Simulation summary

intermetallic HfIr3 (space group Pm-3m, no. 221)
functional: r2SCAN+rVV10
calculated VBM–CBM gap: 0.00 eV

chalcopyrite ZnSiAs2 (space group I-42d, no. 122)
functional: DD-RSH-CAM
calculated VBM–CBM gap: 1.78 eV
experiment: band gap = 1.7 eV (chalcopyrite, 300 K, direct)

MgBe2P2 (magnesium beryllium phosphide) (space group P-3m1, no. 164)
functional: B1WC
calculated VBM–CBM gap: 1.45 eV

InGaAl4P6 (space group P3m1), -1% biaxial strain in the (0001) plane
functional: DFT-HSE06
calculated VBM–CBM gap: 1.69 eV

BiKSTe (space group R3m, no. 160)
functional: DFT-HSE06
calculated VBM–CBM gap: 2.10 eV

HgCu2SiSTe2Se (space group Cm, no. 8), +2.4% shear deformation between [001] and [010]
functional: SOGGA
calculated VBM–CBM gap: 0.00 eV

TiHf2Se3Te3 (space group P3m1, no. 156), +4.5% strain along [11-20], no Poisson relaxation
functional: v2-sregTM
calculated VBM–CBM gap: 0.00 eV

CaInGeH (space group P3m1)
functional: HISS
calculated VBM–CBM gap: 1.07 eV

VWS3Se (space group P3m1, no. 156), biaxially strained by +1.5% in the (0001) plane, cell otherwise fixed
functional: HSE06+D3(BJ)
calculated VBM–CBM gap: 0.00 eV

CaC2N2S2 (space group C2/c, no. 15)
functional: M08-SO
calculated VBM–CBM gap: 6.93 eV

zinc-blende MgSe (space group F-43m, no. 216), under biaxial strain of +1.2% in the (111) plane
functional: DFT-HSE06
calculated VBM–CBM gap: 3.49 eV
experiment: unstrained MgSe (zinc blende, F-43m): band gap = 4.05 eV (300 K)

In2GaPSb2 (space group P-4m2)
functional: DFT-r2SCAN
remark: doubtful: the gap is so narrow that the bands may be crossed or inverted
calculated VBM–CBM gap: 0.07 eV